Relaxed structures from a DFT study of interstitial Li at the Si core of the basal 30° Shockley partial in SiC (P63mc)

They can include metastable forms and reference structures, such as a clean host or a free molecule. Learned potentials proposed many of the starting structures, and made any amorphous part.

The defect in the dipole's cell (C448LiSi448, charge +1), relaxed in r2SCAN:
897
Lattice="19.1785 -20.1684 -0.681 18.2296 20.1684 0.7312 0 0 12.3107" pbc="T T T"
Si 11.869 0.265 0.045
Si 20.81 -2.2 0.126
C 15.396 -0.33 0.085
C 17.27 -17.957 0.194
Si 20.836 -17.332 0.196
C 20.887 -15.442 0.249
C 20.895 -5.355 0.237
Si 19.102 -4.73 0.226
C 19.049 -2.834 0.154
C 24.428 -2.803 0.177
Si 15.491 -2.218 0.191
Si 26.202 -2.143 0.174
C 15.552 -15.434 0.288
Si 19.114 -14.809 0.261
C 19.141 -12.913 0.291
C 24.502 -12.927 0.313
Si 15.586 -12.286 0.326
Si 20.926 -12.291 0.291
C 15.593 -10.403 0.325
C 20.932 -10.399 0.301
Si 17.369 -9.772 0.301
Si 22.713 -9.766 0.321
C 17.362 -7.879 0.282
C 22.705 -7.864 0.312
Si 15.582 -7.26 0.297
Si 20.917 -7.247 0.28
C 15.563 -5.375 0.27
C 26.279 -5.307 0.35
Si 13.782 -4.755 0.31
Si 24.47 -4.704 0.271
C 13.742 -2.862 0.274
Si 10.25 -2.317 0.336
C 13.806 -12.902 0.366
C 10.257 -10.388 0.427
C 26.288 -10.404 0.382
Si 12.037 -9.771 0.376
Si 28.071 -9.773 0.449
C 12.034 -7.891 0.356
Si 10.253 -7.283 0.417
Si 26.284 -7.221 0.386
C 10.25 -5.412 0.421
C 28.067 -7.858 0.475
Si 8.479 -4.783 0.495
Si 29.898 -4.706 0.541
C 8.487 -2.905 0.535
C 31.674 -5.352 0.597
C 29.939 -2.804 0.606
Si 8.667 0.248 0.591
C 3.22 -2.844 0.666
Si 4.999 -2.221 0.65
Si 31.757 -2.194 0.692
C 5.073 -0.327 0.748
C 31.874 -0.298 0.843
Si 3.326 0.313 0.777
Si 35.423 0.322 0.84
Si 30.14 0.343 0.916
C 3.425 2.203 0.874
Si 7.051 2.787 0.937
C 8.848 2.115 0.988
C 30.199 2.24 1.032
Si 33.743 2.847 0.964
C 7.09 4.685 0.995
Si 5.304 5.337 0.964
Si 7.112 7.858 1.039
Si 28.483 2.986 1.139
Si 10.698 5.295 1.121
Si 32.02 5.377 1.072
C 10.691 7.211 1.123
C 28.491 4.834 1.164
Si 26.709 5.428 1.24
C 26.709 7.301 1.231
Si 12.473 7.851 1.205
Si 28.488 7.91 1.173
C 12.466 9.752 1.215
Si 24.926 10.403 1.227
C 24.929 12.282 1.223
Si 12.475 12.919 1.247
C 24.999 2.252 1.314
C 12.498 4.684 1.257
C 23.183 4.754 1.321
Si 16.077 5.349 1.326
Si 21.403 5.375 1.341
C 16.053 7.246 1.282
C 21.385 7.265 1.308
Si 17.828 7.876 1.303
Si 23.153 7.9 1.283
C 17.819 9.765 1.292
C 23.15 9.778 1.265
Si 14.25 10.387 1.261
Si 19.597 10.4 1.292
C 14.254 12.29 1.282
C 19.604 12.293 1.299
Si 17.829 12.914 1.308
Si 23.159 12.91 1.269
C 17.854 14.804 1.339
C 23.174 14.793 1.3
Si 16.084 15.437 1.339
Si 21.411 15.432 1.337
Si 25.065 0.356 1.421
C 14.342 2.19 1.421
C 19.707 2.216 1.426
Si 12.524 2.786 1.353
Si 17.917 2.838 1.425
Si 23.22 2.868 1.369
C 17.866 4.726 1.357
C 16.134 17.333 1.401
Si 17.925 17.964 1.418
C 23.343 -0.3 1.523
Si 19.804 0.321 1.531
C 18.002 19.859 1.497
C 18.06 -0.322 1.572
Si 14.452 0.299 1.599
C 19.931 -17.959 1.721
Si 18.169 -17.328 1.741
C 16.394 -2.846 1.73
C 21.721 -2.825 1.687
Si 18.148 -2.21 1.683
Si 23.481 -2.186 1.67
C 12.664 -0.351 1.693
C 18.215 -15.439 1.795
Si 16.448 -14.804 1.826
Si 21.793 -14.815 1.797
C 21.819 -12.916 1.828
Si 18.253 -12.29 1.834
Si 23.607 -12.296 1.849
C 18.26 -10.402 1.839
Si 20.039 -9.769 1.837
C 14.695 -7.88 1.846
C 20.03 -7.872 1.822
Si 18.247 -7.253 1.814
C 18.225 -5.365 1.777
C 23.578 -5.341 1.811
Si 16.44 -4.739 1.791
Si 21.776 -4.723 1.77
C 27.202 -2.74 1.79
Si 12.828 -2.233 1.806
C 16.471 -12.912 1.855
Si 12.925 -12.271 1.915
C 12.928 -10.396 1.906
C 23.61 -10.397 1.867
Si 14.703 -9.77 1.866
Si 25.393 -9.764 1.911
C 25.387 -7.85 1.916
Si 12.914 -7.264 1.882
Si 23.595 -7.238 1.855
C 12.895 -5.378 1.866
Si 11.114 -4.756 1.943
Si 27.192 -4.675 1.889
C 11.068 -2.831 1.95
Si 9.364 -9.77 1.975
C 9.362 -7.896 1.961
Si 7.59 -7.274 2.022
Si 28.968 -7.232 2.031
C 7.598 -5.399 2.045
C 28.977 -5.322 2.049
Si 5.839 -4.748 2.105
Si 7.665 -2.258 2.117
Si 29.049 -2.173 2.142
Si 32.586 -4.727 2.159
C 5.876 -2.855 2.163
C 32.635 -2.827 2.228
Si 2.349 -2.208 2.216
C 7.826 -0.366 2.195
Si 34.437 -2.202 2.267
C 2.419 -0.313 2.294
Si 0.668 0.319 2.317
Si 6.026 0.288 2.277
Si 27.627 0.586 2.278
C 34.519 -0.306 2.368
Si 32.765 0.331 2.404
C 6.126 2.175 2.444
Si 4.345 2.82 2.43
C 29.245 -0.297 2.473
C 32.844 2.219 2.499
C 4.394 4.713 2.487
Si 9.781 2.727 2.619
Si 31.095 2.865 2.569
C 9.792 4.646 2.624
C 31.124 4.751 2.617
Si 8.001 5.308 2.558
C 8.008 7.221 2.583
C 27.616 2.379 2.704
Si 29.372 5.425 2.696
C 29.377 7.299 2.704
Si 9.793 7.847 2.651
C 9.788 9.754 2.678
Si 11.571 10.388 2.744
Si 25.848 2.93 2.821
C 25.826 4.796 2.797
Si 13.396 5.328 2.798
Si 24.052 5.403 2.843
C 13.376 7.23 2.759
C 18.722 7.255 2.849
C 24.043 7.285 2.82
Si 15.155 7.865 2.81
Si 20.493 7.886 2.845
Si 25.817 7.909 2.777
C 15.145 9.758 2.806
C 20.487 9.771 2.829
C 25.816 9.78 2.758
Si 16.927 10.393 2.828
Si 22.262 10.405 2.809
C 11.571 12.298 2.771
C 16.933 12.291 2.842
C 22.268 12.292 2.811
Si 15.155 12.913 2.83
Si 20.496 12.915 2.839
C 11.607 2.136 2.895
C 22.358 2.23 2.928
Si 15.239 2.824 2.948
C 15.192 4.713 2.866
C 20.528 4.736 2.892
Si 18.745 5.362 2.889
C 15.18 14.806 2.862
C 20.517 14.802 2.87
Si 18.751 15.436 2.888
C 18.796 17.33 2.946
C 26.056 -0.261 2.981
Si 22.441 0.337 3.041
C 17.039 2.206 2.973
Si 20.575 2.849 2.95
C 15.405 -0.334 3.13
C 20.7 -0.312 3.09
Si 17.149 0.311 3.086
C 19.049 -2.834 3.236
C 24.415 -2.805 3.247
Si 20.81 -2.2 3.209
Si 26.17 -2.186 3.207
C 17.269 -17.957 3.271
Si 20.837 -17.333 3.272
C 20.888 -15.442 3.327
Si 19.115 -14.809 3.338
C 15.563 -5.375 3.344
C 20.895 -5.354 3.318
Si 19.102 -4.73 3.305
Si 24.467 -4.71 3.348
C 13.743 -2.866 3.331
Si 15.491 -2.222 3.256
Si 11.792 0.255 3.294
C 15.552 -15.434 3.364
C 13.806 -12.903 3.443
C 19.141 -12.914 3.368
C 24.5 -12.924 3.39
Si 15.586 -12.286 3.401
Si 20.926 -12.291 3.368
C 15.593 -10.403 3.399
C 20.932 -10.399 3.378
Si 17.369 -9.772 3.378
Si 22.713 -9.766 3.399
C 12.034 -7.891 3.433
C 17.362 -7.879 3.359
C 22.705 -7.864 3.392
Si 15.583 -7.26 3.375
Si 20.916 -7.247 3.359
C 26.281 -5.299 3.428
Si 13.783 -4.757 3.383
C 10.257 -10.386 3.505
C 26.288 -10.404 3.46
Si 12.037 -9.771 3.452
Si 28.071 -9.772 3.527
Si 10.253 -7.284 3.485
Si 26.285 -7.219 3.465
C 10.248 -5.414 3.491
C 28.067 -7.856 3.553
Si 8.477 -4.789 3.584
Si 29.901 -4.713 3.622
C 8.475 -2.916 3.646
Si 10.229 -2.315 3.597
C 31.676 -5.354 3.674
C 3.22 -2.844 3.738
C 29.946 -2.811 3.694
Si 5 -2.22 3.719
Si 31.761 -2.191 3.774
C 5.082 -0.326 3.792
Si 3.33 0.312 3.834
Si 8.594 0.263 3.84
C 31.857 -0.295 3.936
Si 35.425 0.322 3.917
C 3.428 2.202 3.948
Si 30.113 0.361 4.012
Si 7.037 2.802 4.022
Si 33.742 2.848 4.041
Si 5.3 5.342 4.042
C 8.813 2.139 4.085
C 30.203 2.241 4.115
C 7.082 4.695 4.074
Si 32.02 5.377 4.149
Si 7.112 7.858 4.117
C 10.218 -0.506 4.159
Si 28.477 2.936 4.232
C 28.485 4.805 4.246
Si 10.7 5.296 4.195
C 10.691 7.211 4.199
C 12.504 4.688 4.328
Si 26.711 5.423 4.318
C 26.71 7.298 4.309
Si 12.474 7.85 4.282
Si 28.487 7.912 4.251
C 12.466 9.752 4.293
C 23.15 9.779 4.343
Si 14.251 10.387 4.339
Si 24.927 10.404 4.304
C 24.93 12.284 4.299
Si 12.476 12.917 4.325
Si 23.159 12.911 4.345
Li 27.478 -0.67 4.384
C 25.001 2.268 4.388
Si 12.537 2.796 4.424
Si 23.22 2.873 4.445
C 17.865 4.725 4.435
C 23.182 4.757 4.398
Si 16.076 5.348 4.404
Si 21.403 5.376 4.418
C 16.053 7.245 4.36
C 21.384 7.266 4.386
Si 17.828 7.876 4.381
Si 23.153 7.901 4.361
C 17.819 9.765 4.369
Si 19.597 10.399 4.37
C 14.255 12.289 4.359
C 19.604 12.292 4.377
Si 17.829 12.914 4.386
C 17.854 14.804 4.418
C 23.175 14.793 4.373
Si 16.085 15.436 4.417
Si 21.411 15.432 4.412
Si 25.089 0.388 4.494
C 14.358 2.191 4.493
C 19.705 2.215 4.505
Si 17.914 2.836 4.503
C 16.134 17.333 4.478
Si 17.926 17.964 4.496
C 23.363 -0.292 4.585
Si 19.795 0.321 4.612
C 18.003 19.859 4.575
C 12.848 -0.366 4.749
C 18.042 -0.32 4.653
Si 14.537 0.298 4.661
C 19.934 -17.96 4.798
Si 18.169 -17.329 4.818
Si 21.78 -4.719 4.849
C 16.383 -2.842 4.809
C 21.732 -2.821 4.767
Si 18.141 -2.209 4.762
Si 23.496 -2.177 4.759
C 18.216 -15.44 4.872
Si 16.448 -14.804 4.903
Si 21.79 -14.812 4.876
C 16.47 -12.912 4.933
C 21.817 -12.914 4.906
Si 18.252 -12.289 4.912
Si 23.606 -12.295 4.928
C 18.259 -10.401 4.916
C 23.61 -10.397 4.945
Si 14.708 -9.775 4.944
Si 20.038 -9.769 4.914
C 14.706 -7.893 4.923
C 20.029 -7.872 4.9
Si 18.245 -7.253 4.892
Si 23.596 -7.236 4.935
C 12.928 -5.417 4.943
C 18.222 -5.364 4.856
C 23.581 -5.337 4.891
Si 16.435 -4.737 4.869
C 27.202 -2.72 4.882
Si 12.874 -2.26 4.88
Si 12.925 -12.27 4.991
C 12.929 -10.395 4.984
Si 25.394 -9.763 4.989
C 9.365 -7.888 5.04
C 25.388 -7.848 4.994
Si 12.93 -7.284 4.96
Si 11.154 -4.836 5.017
Si 27.192 -4.666 4.973
C 11.168 -3.007 5.019
Si 9.366 -9.767 5.053
Si 7.588 -7.275 5.101
Si 28.967 -7.232 5.111
C 7.59 -5.404 5.125
C 28.976 -5.32 5.129
Si 5.829 -4.755 5.183
Si 32.588 -4.729 5.237
C 5.844 -2.869 5.243
Si 7.602 -2.25 5.198
C 32.64 -2.83 5.306
Si 2.356 -2.208 5.294
Si 29.083 -2.202 5.254
Si 34.44 -2.202 5.344
C 7.615 -0.357 5.295
C 2.438 -0.313 5.37
C 34.526 -0.307 5.442
Si 0.676 0.318 5.394
Si 5.929 0.304 5.368
C 29.146 -0.265 5.53
Si 32.777 0.333 5.474
C 6.101 2.189 5.524
Si 4.334 2.832 5.51
C 32.847 2.221 5.576
Si 31.1 2.869 5.646
C 4.388 4.721 5.565
Si 8.003 5.309 5.635
Si 9.8 2.74 5.686
C 9.797 4.653 5.701
C 31.126 4.753 5.694
C 8.009 7.222 5.661
Si 9.794 7.846 5.729
C 27.596 2.398 5.794
Si 29.373 5.428 5.765
C 13.375 7.228 5.838
C 29.378 7.3 5.778
C 9.788 9.754 5.756
C 25.816 9.782 5.835
Si 11.571 10.389 5.822
C 11.571 12.299 5.849
C 10.245 -0.514 5.898
Si 25.835 2.943 5.903
C 15.19 4.713 5.947
C 25.821 4.805 5.878
Si 13.393 5.325 5.879
Si 24.049 5.407 5.922
C 18.722 7.255 5.927
C 24.042 7.288 5.898
Si 15.155 7.864 5.888
Si 20.494 7.886 5.923
Si 25.817 7.91 5.854
C 15.145 9.757 5.883
C 20.487 9.771 5.907
Si 16.927 10.393 5.906
Si 22.263 10.405 5.887
C 16.933 12.29 5.92
C 22.269 12.293 5.888
Si 15.156 12.912 5.908
Si 20.497 12.916 5.916
C 15.181 14.805 5.94
C 20.519 14.803 5.948
C 25.985 -0.273 6.032
C 11.639 2.154 5.954
C 22.363 2.231 6.005
Si 15.235 2.823 6.029
Si 20.577 2.849 6.028
C 20.529 4.736 5.969
Si 18.746 5.362 5.966
Si 18.752 15.436 5.966
C 18.799 17.331 6.024
Si 22.454 0.338 6.113
C 17.036 2.206 6.055
C 15.396 -0.33 6.24
C 20.709 -0.311 6.163
Si 11.869 0.265 6.201
Si 17.144 0.312 6.184
C 17.27 -17.957 6.348
C 19.052 -2.834 6.311
C 24.436 -2.797 6.332
Si 15.491 -2.218 6.347
Si 20.814 -2.199 6.286
Si 27.603 0.623 6.255
Si 20.836 -17.332 6.351
C 15.552 -15.434 6.442
C 20.887 -15.442 6.405
Si 19.114 -14.809 6.416
C 19.141 -12.913 6.446
Si 20.926 -12.29 6.446
C 17.362 -7.879 6.438
Si 20.917 -7.246 6.436
C 15.562 -5.375 6.425
C 20.896 -5.354 6.394
Si 19.103 -4.729 6.382
Si 24.473 -4.699 6.428
C 13.742 -2.862 6.43
Si 26.21 -2.147 6.36
C 13.806 -12.902 6.521
C 24.502 -12.927 6.468
Si 15.586 -12.286 6.481
C 15.593 -10.403 6.48
C 20.932 -10.398 6.456
C 26.288 -10.404 6.537
Si 12.038 -9.771 6.531
Si 17.369 -9.772 6.456
Si 22.713 -9.765 6.477
C 12.034 -7.89 6.511
C 22.706 -7.862 6.47
Si 15.582 -7.26 6.453
Si 26.286 -7.215 6.543
C 26.284 -5.294 6.506
Si 13.781 -4.755 6.466
Si 10.25 -2.317 6.492
C 10.258 -10.387 6.582
Si 28.071 -9.772 6.605
C 28.067 -7.856 6.631
Si 10.253 -7.283 6.572
C 10.25 -5.412 6.576
Si 8.479 -4.783 6.651
Si 29.904 -4.716 6.706
C 8.487 -2.905 6.69
Si 8.667 0.248 6.746
C 31.678 -5.355 6.753
C 3.22 -2.844 6.821
C 29.958 -2.815 6.783
Si 4.999 -2.221 6.805
Si 31.772 -2.195 6.853
C 5.073 -0.327 6.904
Si 3.325 0.313 6.933
C 31.878 -0.298 6.995
Si 35.424 0.322 6.994
C 3.425 2.203 7.029
Si 30.15 0.349 7.084
C 8.848 2.115 7.144
Si 7.051 2.787 7.093
Si 33.743 2.848 7.119
Si 5.304 5.337 7.119
C 30.201 2.245 7.187
C 7.09 4.685 7.15
Si 32.02 5.378 7.227
Si 7.112 7.858 7.194
Si 28.489 2.997 7.314
C 28.493 4.841 7.325
Si 10.698 5.296 7.276
C 10.691 7.211 7.278
Si 28.488 7.911 7.328
C 12.498 4.684 7.413
Si 26.709 5.43 7.398
C 16.054 7.245 7.438
C 26.708 7.303 7.387
Si 12.474 7.851 7.36
Si 23.153 7.901 7.439
C 12.466 9.753 7.37
C 17.819 9.765 7.447
C 23.15 9.778 7.421
Si 14.251 10.387 7.416
Si 19.597 10.4 7.447
Si 24.926 10.403 7.383
C 14.256 12.289 7.437
C 24.929 12.282 7.378
Si 12.477 12.916 7.403
Si 23.159 12.91 7.425
C 25.003 2.254 7.47
Si 12.524 2.786 7.508
Si 23.222 2.869 7.526
C 17.866 4.726 7.512
C 23.184 4.754 7.477
Si 16.077 5.349 7.482
Si 21.403 5.375 7.497
C 21.385 7.265 7.464
Si 17.829 7.876 7.459
C 19.605 12.293 7.455
Si 17.829 12.914 7.463
C 17.854 14.804 7.495
C 23.174 14.793 7.456
Si 16.085 15.437 7.495
Si 21.411 15.432 7.492
Si 25.078 0.358 7.59
C 14.341 2.19 7.576
C 19.707 2.216 7.581
Si 17.917 2.838 7.58
C 16.134 17.333 7.557
Si 17.925 17.964 7.573
C 18.06 -0.321 7.727
C 23.351 -0.297 7.675
Si 19.805 0.322 7.687
C 18.002 19.859 7.651
C 21.732 -2.822 7.845
Si 18.148 -2.21 7.838
Si 23.499 -2.182 7.84
C 12.664 -0.351 7.848
Si 14.452 0.299 7.754
C 19.931 -17.959 7.876
Si 18.168 -17.328 7.896
C 18.215 -15.439 7.95
C 18.225 -5.365 7.933
Si 16.44 -4.739 7.946
Si 21.781 -4.719 7.926
C 16.394 -2.846 7.885
Si 16.448 -14.804 7.981
Si 21.793 -14.815 7.953
C 16.471 -12.912 8.011
C 21.819 -12.916 7.983
Si 18.252 -12.29 7.99
Si 23.607 -12.295 8.005
C 18.26 -10.402 7.994
C 23.61 -10.397 8.022
Si 14.703 -9.769 8.022
Si 20.038 -9.769 7.992
C 14.695 -7.879 8.001
C 20.03 -7.872 7.977
Si 12.914 -7.264 8.038
Si 18.247 -7.253 7.97
Si 23.597 -7.233 8.012
C 12.894 -5.378 8.021
C 23.583 -5.334 7.969
C 27.212 -2.722 7.966
Si 12.828 -2.233 7.961
Si 12.926 -12.27 8.07
C 12.929 -10.395 8.062
Si 9.364 -9.77 8.13
Si 25.394 -9.763 8.066
C 9.363 -7.896 8.117
C 25.388 -7.847 8.071
Si 11.114 -4.756 8.098
Si 27.194 -4.661 8.056
C 11.067 -2.831 8.105
Si 7.59 -7.274 8.177
Si 28.967 -7.231 8.189
C 7.598 -5.399 8.2
C 28.977 -5.322 8.208
Si 5.839 -4.748 8.26
Si 32.587 -4.727 8.318
C 5.876 -2.855 8.319
Si 7.665 -2.258 8.272
Si 29.055 -2.162 8.312
C 7.826 -0.366 8.35
C 32.638 -2.827 8.389
Si 2.349 -2.208 8.371
Si 34.439 -2.202 8.425
C 2.419 -0.313 8.449
Si 6.026 0.288 8.432
C 34.522 -0.306 8.522
Si 0.668 0.319 8.472
C 29.275 -0.293 8.623
Si 32.768 0.332 8.562
Si 27.64 0.562 8.564
C 6.125 2.175 8.6
Si 4.344 2.82 8.585
C 4.394 4.713 8.642
C 32.846 2.22 8.654
Si 31.098 2.866 8.729
Si 8.001 5.308 8.714
C 8.008 7.221 8.739
Si 9.781 2.727 8.774
C 9.792 4.646 8.78
C 31.126 4.753 8.773
Si 9.793 7.847 8.807
C 9.788 9.754 8.833
C 27.623 2.383 8.875
Si 29.375 5.431 8.854
C 13.376 7.23 8.914
C 29.378 7.303 8.86
Si 25.817 7.909 8.933
C 25.816 9.78 8.914
Si 11.571 10.389 8.9
C 11.571 12.298 8.927
Si 25.85 2.927 8.984
C 15.192 4.713 9.021
C 20.528 4.736 9.047
C 25.828 4.796 8.954
Si 13.396 5.328 8.954
Si 18.745 5.362 9.044
Si 24.053 5.402 9
C 18.722 7.255 9.004
C 24.043 7.284 8.976
Si 15.155 7.865 8.965
Si 20.493 7.886 9.001
C 15.145 9.758 8.961
C 20.487 9.771 8.984
Si 16.927 10.393 8.984
Si 22.262 10.405 8.964
C 16.933 12.29 8.997
C 22.268 12.292 8.966
Si 15.156 12.912 8.986
Si 20.496 12.915 8.994
C 15.181 14.806 9.018
C 20.517 14.802 9.025
Si 18.751 15.436 9.044
C 26.053 -0.248 9.147
C 11.607 2.136 9.05
C 17.039 2.206 9.128
C 22.358 2.23 9.083
Si 15.239 2.824 9.104
Si 20.575 2.849 9.105
C 18.796 17.33 9.102
C 20.702 -0.311 9.243
Si 17.149 0.311 9.241
Si 22.445 0.337 9.196
C 15.404 -0.334 9.285
C 17.27 -17.957 9.426
Si 20.837 -17.333 9.427
C 19.05 -2.834 9.391
C 24.449 -2.788 9.41
Si 15.491 -2.222 9.411
Si 20.812 -2.199 9.364
Si 26.235 -2.123 9.431
Si 11.792 0.255 9.449
C 15.553 -15.434 9.52
C 20.888 -15.442 9.482
Si 19.115 -14.809 9.493
C 19.141 -12.914 9.524
C 24.5 -12.924 9.546
Si 20.926 -12.291 9.523
C 20.932 -10.399 9.534
Si 17.37 -9.772 9.533
C 17.362 -7.879 9.514
C 22.705 -7.863 9.546
Si 15.583 -7.26 9.53
Si 20.917 -7.246 9.514
C 15.563 -5.375 9.499
C 20.896 -5.354 9.472
Si 13.783 -4.757 9.538
Si 19.103 -4.729 9.46
Si 24.478 -4.694 9.505
C 13.743 -2.866 9.486
C 13.807 -12.902 9.598
Si 15.586 -12.286 9.557
C 15.593 -10.403 9.555
C 26.288 -10.404 9.615
Si 12.038 -9.771 9.607
Si 22.714 -9.766 9.554
C 12.034 -7.89 9.588
Si 10.253 -7.284 9.64
Si 26.285 -7.217 9.62
C 10.248 -5.414 9.646
C 26.283 -5.301 9.584
C 10.257 -10.385 9.661
Si 28.071 -9.772 9.682
C 28.067 -7.858 9.708
Si 8.477 -4.789 9.739
C 31.674 -5.352 9.831
Si 29.898 -4.706 9.783
C 8.474 -2.916 9.801
Si 10.229 -2.315 9.752
C 3.22 -2.844 9.893
C 29.939 -2.807 9.854
Si 5 -2.22 9.875
Si 31.754 -2.189 9.934
C 5.082 -0.326 9.947
Si 3.33 0.312 9.99
Si 8.594 0.263 9.996
C 31.864 -0.294 10.092
Si 35.425 0.322 10.074
C 3.428 2.202 10.103
Si 30.115 0.355 10.169
C 8.813 2.139 10.24
Si 7.037 2.802 10.178
Si 33.743 2.848 10.197
C 7.082 4.695 10.23
Si 5.3 5.342 10.197
C 10.218 -0.506 10.314
C 30.207 2.242 10.27
Si 32.021 5.378 10.305
Si 7.111 7.858 10.272
Si 28.482 2.945 10.391
C 28.489 4.813 10.403
Si 10.7 5.296 10.351
C 10.691 7.211 10.354
Si 12.474 7.85 10.437
Si 28.488 7.914 10.407
C 12.466 9.752 10.448
C 24.997 2.263 10.544
C 12.504 4.688 10.484
Si 26.713 5.423 10.475
C 16.053 7.245 10.516
C 21.384 7.266 10.541
C 26.71 7.299 10.465
Si 17.828 7.876 10.537
Si 23.153 7.9 10.516
C 17.819 9.765 10.525
C 23.15 9.778 10.498
Si 14.25 10.387 10.494
Si 19.597 10.399 10.525
Si 24.927 10.404 10.46
C 14.254 12.29 10.515
C 19.604 12.292 10.533
C 24.93 12.284 10.455
Si 12.475 12.919 10.481
Si 17.829 12.914 10.541
Si 23.159 12.911 10.5
C 23.175 14.793 10.529
Si 25.101 0.372 10.649
C 14.358 2.191 10.648
Si 12.537 2.796 10.579
Si 23.221 2.87 10.6
C 17.865 4.725 10.59
C 23.182 4.755 10.553
Si 16.076 5.348 10.56
Si 21.403 5.376 10.574
C 17.854 14.804 10.573
Si 16.085 15.437 10.573
Si 21.411 15.432 10.567
C 16.135 17.333 10.635
C 23.36 -0.29 10.738
C 19.705 2.215 10.659
Si 17.914 2.836 10.658
Si 17.926 17.964 10.652
C 18.003 19.859 10.731
C 18.042 -0.32 10.807
Si 14.537 0.298 10.816
Si 19.795 0.321 10.765
C 21.732 -2.821 10.92
Si 18.141 -2.209 10.916
Si 23.5 -2.176 10.908
C 12.848 -0.366 10.905
C 19.934 -17.96 10.954
Si 18.17 -17.329 10.974
C 18.216 -15.44 11.028
Si 21.79 -14.812 11.031
Si 18.245 -7.253 11.047
C 18.222 -5.364 11.01
C 23.582 -5.337 11.043
Si 16.435 -4.737 11.024
Si 21.781 -4.719 11.002
C 16.383 -2.842 10.964
C 27.199 -2.735 11.041
Si 12.874 -2.26 11.035
Si 16.448 -14.804 11.059
C 16.471 -12.912 11.089
C 21.817 -12.914 11.061
Si 12.926 -12.27 11.147
Si 18.252 -12.289 11.068
Si 23.606 -12.296 11.083
C 12.929 -10.394 11.139
C 18.259 -10.402 11.072
C 23.61 -10.398 11.1
Si 14.708 -9.775 11.099
Si 20.038 -9.769 11.069
Si 25.393 -9.764 11.144
C 14.706 -7.892 11.078
C 20.029 -7.872 11.054
C 25.387 -7.85 11.148
Si 12.931 -7.284 11.115
Si 23.597 -7.235 11.088
C 12.928 -5.417 11.098
Si 27.19 -4.666 11.131
Si 9.366 -9.766 11.209
C 9.365 -7.888 11.195
Si 11.154 -4.836 11.172
C 11.168 -3.007 11.175
Si 7.588 -7.275 11.256
Si 28.967 -7.231 11.266
C 7.59 -5.404 11.28
C 28.974 -5.324 11.284
Si 5.829 -4.754 11.338
Si 32.587 -4.726 11.393
C 5.844 -2.869 11.398
Si 7.602 -2.25 11.354
Si 2.356 -2.208 11.449
Si 29.024 -2.153 11.378
C 32.638 -2.829 11.462
Si 34.437 -2.202 11.501
C 7.615 -0.357 11.45
C 2.438 -0.313 11.525
Si 0.676 0.318 11.55
Si 5.929 0.304 11.523
C 34.527 -0.307 11.599
Si 32.777 0.332 11.632
C 29.163 -0.265 11.673
C 6.101 2.189 11.68
C 32.849 2.22 11.733
Si 4.334 2.832 11.665
C 4.388 4.721 11.72
Si 9.8 2.74 11.841
Si 31.101 2.866 11.801
Si 8.003 5.309 11.79
C 8.009 7.222 11.816
C 27.592 2.381 11.932
C 9.797 4.653 11.856
C 31.127 4.752 11.85
Si 29.375 5.43 11.921
C 29.379 7.302 11.934
Si 9.794 7.846 11.884
C 9.788 9.754 11.911
C 25.822 4.801 12.032
Si 13.393 5.325 12.034
C 13.375 7.228 11.993
Si 15.154 7.864 12.043
Si 25.817 7.91 12.009
C 15.145 9.758 12.039
C 25.816 9.782 11.991
Si 11.571 10.389 11.978
Si 22.263 10.405 12.042
C 11.57 12.298 12.005
C 22.269 12.293 12.044
C 10.245 -0.514 12.054
C 11.639 2.154 12.11
Si 25.836 2.936 12.052
C 15.19 4.713 12.102
C 20.529 4.736 12.124
Si 18.745 5.361 12.121
Si 24.05 5.405 12.077
C 18.722 7.255 12.082
C 24.042 7.287 12.053
Si 20.494 7.886 12.078
C 20.487 9.771 12.062
Si 16.927 10.393 12.061
C 16.933 12.29 12.075
Si 15.155 12.913 12.063
Si 20.497 12.916 12.072
C 15.181 14.806 12.095
C 20.519 14.803 12.103
Si 18.752 15.436 12.121
C 25.947 -0.286 12.193
C 17.036 2.206 12.211
C 22.36 2.23 12.16
Si 15.235 2.823 12.184
Si 20.576 2.849 12.183
C 18.799 17.331 12.18
C 20.706 -0.312 12.318
Si 17.145 0.312 12.339
Si 22.451 0.337 12.263
Si 27.589 0.56 12.259
